Simulation summary

[DFT (r2SCAN)] rhombohedral EuTa2W2C5 (R-3m): calculated density = 13.43 g/cm^3, energy above the convex hull of competing phases = 175 meV atom⁻¹, crystal binding energy relative to isolated atoms = 7.42 eV per atom, DOS at E_F = 0.39 per eV per atom
[r2SCAN+U] orthorhombic BaCoSi2O6 (Fdd2): calculated density = 3.62 g/cm^3, energy above the convex hull of competing phases = 150 meV atom⁻¹
[r2SCAN+D4] P2S6Br2 (C2): calculated density = 2.12 g/cm^3, energy above the convex hull of competing phases = 32 meV atom⁻¹
[DFT (r2SCAN)] tetragonal Ra3PbO5 (P4/ncc): calculated density = 8.43 g/cm^3, energy above the convex hull of competing phases = 60 meV atom⁻¹, crystal binding energy relative to isolated atoms = 4.53 eV per atom